Simulation summary

According to LDA, PbZnSe2 (P-4m2, no. 115) has a formation energy of -0.4 eV per atom.